Simulation summary

[HSE06] Ag2InGaO4 (P-3m1, no. 164): cell volume per atom = 13 A^3/atom